1. orthorhombic CaZnSi2 [Cmcm]: isotropic Eliashberg theory in PBEsol superconducting temperature by isotropic Eliashberg theory 1.7 K